Calculated properties

Formula  Symmetry  System  measured  Method  Remark  Result
ScTaPd2Si2  R3m, rhombohedral  -  -  PBE  doubtful  hole mass (harmonic mean over directions) 0.835 m_e
graphite (carbon)  P63/mmc, hexagonal  biaxial ε∥ = +1%, (0001) plane  unstrained C (graphite, P63/mmc): band gap = 0.0 eV (0 K)  HSE03  -  calculated band gap 0.00 eV
HfSi2N4  Imma, orthorhombic  at the lattice parameters of GeSi2N4  -  PBE0@PBE  -  calculated band gap 2.43 eV
rhombohedral perovskite BiAlO3  -  -  -  PBE  -  calculated smallest direct gap 3.028 eV
In6Se5S  -  2D sheet, +2% uniaxial strain along the shortest lattice vector, other dimensions fixed  -  PBE+D3(BJ)  -  mean electron effective mass 0.19 electron masses
CaPrCr2O6  Pmn21, orthorhombic  -  -  PBE+U  -  formation energy -2.86 eV per atom
GaAl2P3  P3m1, trigonal  biaxial ε∥ = -1.6%, (0001) plane  -  LDA  without LO-TO splitting  highest zone-center phonon frequency 457 cm⁻¹
goethite (HFeO2)  Pnma  +1% biaxial strain in the (010) plane  -  PBEsol+U  doubtful  mean electron effective mass 2.94 electron masses
Nb2WMoTe8  Pmm2, orthorhombic  -  -  PBEsol  doubtful: it includes the strain energy of another functional's geometry  formation energy -0.25 eV per atom
NaLi7O4  Cm  -  -  LAK  doubtful  hole mass (harmonic mean over directions) 2.179 m_e
HfTi3Si8  Amm2  -  -  r²SCAN  -  formation energy -0.54 eV per atom
RuAl2  I4/mmm  at 12 GPa  -  revPBE  without LO-TO splitting  highest zone-center phonon frequency 466 cm⁻¹
GaAlAs2  P3m1, trigonal  -  -  AM05  -  volume 22.9 Å³ per atom
CdSiN2  P3m1, trigonal  pressure: 3 GPa  -  PBE  -  lattice constant a 3.128 Å; lattice constant c 5.774 Å; density 5.719 g/cm³; mean distance to the nearest neighbour 1.837 Å
HfZr3O8  P-4m2, tetragonal  -  -  GW (G0W0 from PBEsol)  -  calculated band gap 5.79 eV
ScAlN2  I41/amd, tetragonal  -  -  PBEsol  -  calculated band gap 0.88 eV